Calculations on the (110) CdHg2Te3 surface (F222) (film 6.0 angstroms in thickness) with PBEsol yield a computed bandgap of 0.85 eV. Calculations on the (010) ZrPd2Si2 surface (Cmc2_1) (film 16.8 angstroms in thickness) with PBEsol yield an electron work function of 4.42 eV.